DFT results

hexagonal B$_2$Co$_3$Hf in P6/mmm by DFT (PBE) -> formation energy per atom -0.59 eV/atom
ReSTe in P63mc by DFT (PBEsol) (remark: doubtful: it includes the strain energy of another functional's geometry) -> formation energy per atom -0.10 eV/atom
orthorhombic Ge$_2$TiZr in Pmmn by SCAN (remark: doubtful: it includes the strain energy of another functional's geometry) -> formation energy per atom -0.62 eV/atom
LiBeAs in P63/mmc by r2SCAN meta-GGA -> formation energy per atom -0.56 eV/atom
HfSiGe2 in P-4m2 by DFT-LDA (remark: doubtful: it includes the strain energy of another functional's geometry) -> formation energy per atom 0.41 eV/atom
GaScN2 in Cm by DFT-LDA -> formation energy per atom -1.57 eV/atom
CsCl-type RuSi by DFT (PBEsol) -> formation energy per atom -0.72 eV/atom [lab value: RuSi (phase not stated): formation enthalpy -84.5 kJ/mol (298 K)]
A15 Zr3Au in Pm-3n by SevenNet-0 (machine-learned potential) -> formation energy per atom -0.29 eV/atom